With rigid-ion Morse (force field), we obtain for ordered Sn₀.₂₅Si₀.₇₅O₂ [No. 156] (remark: without LO-TO splitting) a highest Γ-point phonon frequency of 1134 cm⁻¹.
With MACE-MPA-0 (machine-learned potential), we obtain for CrNiCl₃Br₃ [No. 146] (remark: doubtful: it includes the strain energy of another functional's geometry) a formation energy per atom of -0.80 eV per atom.